At the r2SCAN+rVV10 level, CuZnSn3P5 [C2] shows a density of 4.75 g/cm³, an energy above competing phases of 4 meV/atom and a cohesive energy of 3.57 eV/atom.
According to DFT (r2SCAN), Hf2PS2 [No. 164] has a density of 7.02 g/cm³, an energy above competing phases of 39 meV/atom, a cohesive energy of 6.02 eV/atom and a states at Fermi level of 0.27 per eV per atom.